{"compound": "C18H16", "space_group": "#14", "method": "HSE06", "calculated least direct gap [eV]": 2.34, "calculated band gap with spin-orbit coupling [eV]": 2.32}
{"compound": "Sn2AgPdBa", "space_group": "#119", "method": "r²SCAN", "colour CIELAB (L*)": 71, "colour CIELAB (a*)": 8, "colour CIELAB (b*)": 1, "colour CIELAB (C*)": 8}